Simulation summary

We ran AM05 on a neutral Ir vacancy in IrCu2Al9 in P4/mmm (48-atom cell) and found that its N(E) within ~0.4 eV of E_F is 0.354 states/eV per atom.
When Hf substituting for W (site 1 of 2) in TiTaW2Co12 in Amm2 (1 in 4) is calculated with PBEsol, the N(E) within ~0.4 eV of E_F is 1.069 states/eV per atom.
When platinum replacing rhodium in CaRh4P3 in P4/mmm, No. 123 (on 1 of 16 sublattice sites) is calculated with PBEsol, the N(E) within ~0.4 eV of E_F is 0.388 states/eV per atom.
We ran r²SCAN+SOC on La substituting for Ba in BaMg2AgGa in I4mm (1 in 5) and found that its N(E) within ~0.4 eV of E_F is 0.640 states/eV per atom.
When a neutral oxygen vacancy in Sc8C3O in R-3m, No. 166 (48 atoms/cell) is calculated with PBEsol, the N(E) within ~0.4 eV of E_F is 0.767 states/eV per atom.
When niobium replacing titanium in Heusler TiCo2Al (on 1 of 8 sublattice sites) is calculated with r2SCAN, the N(E) within ~0.4 eV of E_F is 0.345 states/eV per atom, the degree of spin polarisation around E_F is 86.08 %, the net magnetic moment of the simulation cell (spin only) is 9 Bohr magnetons and the maximum atom-resolved spin moment is 0.879 Bohr magnetons.
When UCr6P4 in P-6m2, No. 187 is calculated with r²SCAN+rVV10, the N(E) within ~0.4 eV of E_F is 1.091 states/eV per atom.
When zinc replacing nickel in Mg2Ni3As in R-3m, No. 166 (on 1 of 12 sublattice sites) is calculated with PBEsol, the N(E) within ~0.4 eV of E_F is 0.497 states/eV per atom.
We ran r²SCAN+SOC on IrO2 in P42/mnm and found that its N(E) within ~0.4 eV of E_F is 0.435 states/eV per atom.
We ran HSEsol on Hf3B2Bi in P63/mmc, No. 194 (remark: doubtful) and found that its N(E) within ~0.4 eV of E_F is 0.304 states/eV per atom.
When scandium replacing hafnium in HfCrAl4 in Pmma, No. 51 (25% Sc-doped) is calculated with HISS, the N(E) within ~0.4 eV of E_F is 0.371 states/eV per atom, the degree of spin polarisation around E_F is -4.64 %, the net magnetic moment of the simulation cell (spin only) is 12.33 Bohr magnetons and the maximum atom-resolved spin moment is 3.574 Bohr magnetons.
When TaWMo2S8 in Pm, No. 6 is calculated with rev-vdW-DF2, the N(E) within ~0.4 eV of E_F is 0.250 states/eV per atom.
We ran PBEsol on Pd2CuIn in P4/mmm and found that its N(E) within ~0.4 eV of E_F is 0.247 states/eV per atom.
We ran LDA on Hf3Zr2V3N8 in R3m, No. 160 and found that its N(E) within ~0.4 eV of E_F is 0.549 states/eV per atom.
When antimony replacing iridium in IrAl3 in P63/mmc, No. 194 (12.5% Sb-doped) is calculated with r2SCAN, the N(E) within ~0.4 eV of E_F is 0.215 states/eV per atom.
We ran r²SCAN+rVV10+SOC on nitrogen replacing sulfur (site 2 of 7) in Nb2Mo2S7Se in Pm, No. 6 (on 1 of 14 sublattice sites) and found that its N(E) within ~0.4 eV of E_F is 0.490 states/eV per atom.